Computed values

MnZn<sub>2</sub>InN (P4/mmm) by PBEsol+SOC → computed band gap E<sub>g</sub> 0.00 eV
C<sub>9</sub>H<sub>11</sub>NS<sub>3</sub> (P1) by rVV10 (remark: without LO-TO splitting) → highest phonon wavenumber at q = 0 (without LO–TO splitting) 3285 1/cm
Lu<sub>3</sub>AlO<sub>6</sub> (Cmc2<sub>1</sub>), (100) biaxial strain, ε<sub>∥</sub> = +3.6%, ε<sub>⊥</sub> = 0 by hybrid DFT (HSE06) → computed band gap E<sub>g</sub> 5.54 eV
Ba2MnMoO6 (P4/mmm) by r2SCAN+rVV10 → net magnetic moment μ 0.41 Bohr magnetons per atom
SnGeSi<sub>4</sub>C<sub>4</sub> (Cm), (010) in-plane biaxial strain of -3.6% by DFT (r2SCAN) → first-shell Ge bond distance (max.) 2.251 angstrom, out-of-plane strain ε<sub>⊥</sub> for the (010) orientation 2.411 %
Y<sub>3</sub>CoZn<sub>2</sub> (P4/mmm), pressurized to 1 GPa by DFT (PBEsol) → change in cell volume -1.302 %
Hf<sub>3</sub>S<sub>4</sub>SeTe (P3m1) by r2SCAN+D3(BJ) → a-axis lattice constant 3.683 angstrom, c-axis lattice parameter 18.32 angstrom, density ρ 6.717 g cm⁻³, average distance from each atom to its closest neighbor 2.600 angstrom, minimum first-shell distance around Te 2.858 angstrom, first-shell Te bond distance (max.) 2.858 angstrom
MnIr<sub>8</sub> (I4/mmm) by vdW-DF-cx → computed band gap E<sub>g</sub> 0.00 eV
Cu<sub>2</sub>ZnI<sub>4</sub> (Fmm2) by r2SCAN-L (remark: doubtful: it includes the strain energy of another functional's geometry) → ΔH<sub>f</sub> -0.52 eV atom⁻¹
Ga<sub>4</sub>PAsSb<sub>2</sub> (Amm2), pressurized to 1.5 GPa by hybrid DFT (HSE06) → first-shell Ga bond distance (max.) 2.605 angstrom, change in cell volume -2.230 %
Sr<sub>2</sub>Y<sub>2</sub>O<sub>2</sub>S<sub>3</sub> (C2/m), same cell size and shape as Sr<sub>2</sub>Bi<sub>2</sub>O<sub>2</sub>S<sub>3</sub> by hybrid DFT (HSE06) → computed minimum direct energy gap 3.481 eV
PtCd8 (I4/mmm) by DFT (r2SCAN) → V/N 20.0 Å3/atom
HfTaV<sub>2</sub>O<sub>6</sub> (R3), pressurized to 5 GPa by DFT (PBEsol) → net magnetic moment μ 0.10 Bohr magnetons per atom
CoPdSi (P6<sub>3</sub>/mmc) by DFT-LDA → electronic density of states near the Fermi level (within about 0.2 eV) 0.570 states/eV per atom
Rb2CaMgSb2 (P-4m2), +1% uniaxial strain along [001], other dimensions held by hybrid DFT (HSE06) → effective mass of electrons 0.17 m₀
CaIn<sub>2</sub>O<sub>4</sub> (calcium indate) (I4/mmm) by DFT (PBEsol) → ΔH<sub>f</sub> -1.90 eV atom⁻¹
Ge<sub>3</sub>Sn<sub>2</sub>Se<sub>2</sub>Te<sub>3</sub> (C2/m) by DFT (r2SCAN) (remark: without LO-TO splitting) → highest phonon wavenumber at q = 0 (without LO–TO splitting) 146 1/cm
YWO<sub>4</sub> (I4<sub>1</sub>/a), pressurized to 9 GPa by DFT (r2SCAN) → V/N 11.7 Å3/atom
ZrNbGe<sub>2</sub> (P-6m2), pressurized to 5 GPa by DFT (r2SCAN) → V/N 18.5 Å3/atom
AgReO<sub>4</sub> (silver perrhenate) (I4<sub>1</sub>cd) by r2SCAN+D3(BJ) → computed band gap E<sub>g</sub> 2.91 eV
ZrAu4 (I4/m) by hybrid DFT (HSE06) → lowest zone-center optical phonon frequency (negative if imaginary) 76.88 1/cm
Nb<sub>4</sub>HgAlC<sub>2</sub> (P-6m2) by DFT (r2SCAN) → electronic density of states near the Fermi level (within about 0.2 eV) 0.391 states/eV per atom
Y3InAlN5 (R3m), on the lattice of Sc3InAlN5 by revTPSS → effective mass of electrons 0.35 m₀
Ni<sub>2</sub>Au<sub>3</sub>CuSn<sub>6</sub> (P-31c) by DFT (PBEsol) → ΔH<sub>f</sub> -0.24 eV atom⁻¹